Computed values

- hexagonal Na3P in P63/mmc: DFT-PBEsol theoretical density 1.807 g/cc, mean nearest-neighbour (NN) spacing 2.865 Å, lattice parameter a 4.920 Å, c lattice constant 8.763 Å, average distance d$_{avg}$ from P to the 11 nearest atoms 3.050 Å; vs experimental value: density = 1.74 g/cm³, a = 4.98, c = 8.797 Å (Na3As type)
- Bi$_{2}$S$_{3}$ (bismuth trisulfide), 2D form, two monolayers in the same orientation, sulfur above bismuth: revPBE+D3(BJ) valence band maximum below the vacuum level 6.0 eV